Computed values

r2SCAN+rVV10 gives pyridine adsorbed on bare Cu(111) slab (simulation cell cross-section 0.88 nm²) a shortest distance from the molecule's N to the surface's Cu of 2.07 Å and a net Bader charge of the adsorbed molecule of 0.04 e.